* Y12Ni6Sn [Im-3], (110) surface: DFT (r2SCAN) molecular CH4 adsorption energy (DFT, r2SCAN) -0.20 eV
* Ag8Ge3SiSe4S8 [Cm]: r²SCANh net spin moment 0.00 μB per atom